Computed values

1. Ru(0001)-(2×2) with 0.25 ML of O in hcp sites, surface Ru atom (bonded to 9 Ru, and to C of the adsorbate; 1.1 Å below the adsorbate-free surface's top heavy atom) beside reacted CF2 (split into CF (on Ru) and F (on Ru)), at a coverage of 0.99/nm²: r²SCAN on r²SCAN+rVV10 geometries (remark: other products may be lower) Bader charge of Ru (ground state) 0.14 e, Bader charge of Ru (with the core hole, counting its charge) -0.19 e
2. pristine RuAl(110), surface Ru atom (bonded to H, 6 Al and 4 Ru, and to Si of the adsorbate; 0.1 Å above the adsorbate-free surface's top heavy atom) beside reacted SiH2I2 (split into SiH (on Ru), H (on Ru), I (on Ru) and I (on Al and Ru)), at a coverage of 1.00/nm²: r²SCAN on r²SCAN+rVV10 geometries (remark: other products may be lower) Bader charge of Ru (ground state) -1.95 e, Bader charge of Ru (with the core hole, counting its charge) -1.78 e